Simulation summary

intermediate of the gas-phase reaction Ru(EtCp)(dmpd) + Si(NH2)4 → Ru(EtCp)(NH2) + Si(NH2)3(CH(C(CH2)(CH3))2), singlet, with both the old and the new bonds; second reactant: a molecular model of an amino group; surface modeled: silicon nitride; dmpd: 2,4-dimethylpentadienyl by PBE0-D3(BJ)//ωB97X-D3(BJ) (remark: not checked against measurements) => enthalpy at 298 K relative to the separated reactants 102.2 kJ/mol
uncoated AlN(10-10) substrate, ordered monolayer of the sulfonic acid C8H18O3S (R-SO3H → RSO3* + H*, R = octyl, H* on a surface anion), 2-molecule cell, 4.32 molecules/nm² by rev-vdW-DF2 (remark: this kind of calculation missed its lab check; such tilts were far too large) => mean tilt of the tails from the surface normal 38 degrees
WS2, 6 layers, stacked AbA BcB AbA CaC BcB CaC, stacking order: bottom → top, anions: uppercase by rev-vdW-DF2 with spin-orbit coupling (remark: not checked against measurements) => valence band maximum relative to the vacuum above (at Γ) -5.280 eV, share of the valence band maximum on layer 1 from the bottom 10 %, share of the valence band maximum on layer 2 from the bottom 40 %, share of the valence band maximum on layer 3 from the bottom 34 %, share of the valence band maximum on layer 4 from the bottom 12 %, share of the valence band maximum on layer 5 from the bottom 2 %
adsorbate-free Co(0001), surface Co atom (bonded to 9 Co, and to O of the adsorbate; 0.1 Å above the adsorbate-free surface's top heavy atom; one of 2 alike) beside intact adsorbed EtCOOH, adsorbate coverage of 1.19 per nm² by PBEsol ΔSCF on r²SCAN+rVV10 geometries (remark: its lab check passed, but had no case like this; about the mean of a spin-split line) => core-level Co 2p3/2 binding-energy shift (relative to the substrate's own line) -0.25 eV
5-fold site of α-AlF3(01-12), ligand transfer F* + BCl3 → Cl* + BFCl2, which hands Cl to a top Al atom (originally bonded to 5 F; already with 1 Cl in place of as many F), periodic surface cell, 1.92 nm² in area by RPBE//r²SCAN+rVV10 (remark: not checked against measurements) => energy of the most strongly bound state found (relative to the separated reactants) -0.11 eV
InP (space group F-43m), P vacancy at the In core of the perfect 60° dislocation, Burgers vector 1/2⟨110⟩, line along ⟨110⟩, glide plane (111), core structure: glide set, with a 5/7 ring and a single period, one defect per 16.7 Å of line by r²SCAN (remark: this method missed its lab check in Si; includes the potential of a charged line, which depends on the cell) => binding energy to the dislocation (positive if they attract, Fermi level 0.22 eV above the valence band) 1.04 eV, binding energy to the dislocation (positive if they attract, Fermi level 0.89 eV above the valence band) 1.69 eV
fluorinated monoclinic ZrO2(-111) surface at a F coverage of 18.0 nm⁻², ligand transfer F* + SnCl4 → Cl* + SnFCl3, which hands Cl to a top Zr atom (originally bonded to 5 F and 3 O), periodic surface cell, 1.33 nm² in area by HSE06-D3(BJ)//r²SCAN+rVV10 (remark: r2SCAN+rVV10 missed its lab check on barriers; a higher saddle may lie on the way; a more strongly bound state lies off this path; the ligand ends on another atom; the saddle may be that of another motion; the starting site has a lower form; the surface is metastable, as it has a lower form) => overall barrier (largest rise from any state to a later one, desorption included) 1.26 eV
wurtzite GaN with Li on 8.33% of the cation sites and Ti on 16.7% of the cation sites, stress-free, one quasi-random Ga36Ti8Li4N48 cell by r²SCAN (remark: not checked against measurements) => lattice constant a 3.213 Å, lattice constant c 5.162 Å